First-principles data

[r²SCAN+rVV10//rev-vdW-DF2] splitting of chemisorbed Mo(NO) into a molybdenum adatom and adsorbed NO on Mo(321) (remark: the same calculation in rev-vdW-DF2 missed its lab check; a ligand is bound by another atom than usual): activation energy from the adsorbed reactant = 0.61 eV